{"formula": "a single Cu adatom at an A step (with a square microfacet), with Ru in every second site of its edge, of Cu(111)", "xc": "transition-state theory on r2SCAN+rVV10 with PBEsol's prefactor", "remark": "this method missed its lab check on barriers; the added element's arrangement is assumed", "terrace diffusion hop rate per path at 25 °C [s⁻¹]": 4.3e+10, "terrace diffusion hop rate per path at 100 °C [s⁻¹]": 9.3e+10}
{"formula": "single molybdenum adatom at a close-packed step of Rh(100)", "xc": "transition-state theory on RPBE with PBEsol's prefactor", "remark": "the same calculation in r2SCAN+rVV10 missed its lab check on barriers", "terrace diffusion hop rate per path at 25 °C [s⁻¹]": 1.8e-09, "terrace diffusion hop rate per path at 100 °C [s⁻¹]": 3.3e-05, "terrace diffusion hop rate per path at 250 °C [s⁻¹]": 2.3, "terrace diffusion hop rate per path at 400 °C [s⁻¹]": 1100}
{"formula": "homoepitaxial Ru adatom at the A step of Ru(0001) (square microfacet, Cu in every third edge site)", "xc": "transition-state theory on RPBE with PBEsol's prefactor", "remark": "the same calculation in r2SCAN+rVV10 missed its lab check on barriers; the added element's arrangement is assumed", "terrace diffusion hop rate per path at 25 °C [s⁻¹]": 0.044, "terrace diffusion hop rate per path at 100 °C [s⁻¹]": 27, "terrace diffusion hop rate per path at 250 °C [s⁻¹]": 41000, "terrace diffusion hop rate per path at 400 °C [s⁻¹]": 2.4e+06}
{"formula": "single tantalum adatom at a close-packed step of Mo(110)", "xc": "transition-state theory on r2SCAN+rVV10", "remark": "this method missed its lab check on barriers; the slab's magnetism may be an artefact", "terrace diffusion hop rate per path at 25 °C [s⁻¹]": 640, "terrace diffusion hop rate per path at 100 °C [s⁻¹]": 48000, "terrace diffusion hop rate per path at 250 °C [s⁻¹]": 6.6e+06, "terrace diffusion hop rate per path at 400 °C [s⁻¹]": 1e+08}
{"formula": "isolated Ir adatom at an Co-alloyed A-type step edge on Ir(111) (Co in alternate edge sites)", "xc": "transition-state theory on PBEsol", "remark": "the same calculation in r2SCAN+rVV10 missed its lab check on barriers; the adatom is metastable, as it's lower once it enters or rearranges the surface; the added element's arrangement is assumed", "terrace diffusion hop rate per path at 25 °C [s⁻¹]": 28000, "terrace diffusion hop rate per path at 100 °C [s⁻¹]": 1.1e+06, "terrace diffusion hop rate per path at 250 °C [s⁻¹]": 7.6e+07, "terrace diffusion hop rate per path at 400 °C [s⁻¹]": 7.8e+08}